Simulation summary

When monoclinic Lu<sub>3</sub>InTe<sub>5</sub> (space group No. 6) is calculated with r2SCAN+rVV10, the density is 7.28 g/cc and the atomization energy per atom is 4.51 eV/atom.
When trigonal RbKPtGe (space group No. 156) is calculated with r2SCAN+rVV10, the density is 4.84 g/cc, the formation energy ΔE<sub>cp</sub> relative to the most competing phases is 36 meV/atom, the atomization energy per atom is 3.28 eV/atom and the electronic DOS g(E<sub>F</sub>) is 0.31 per eV per atom.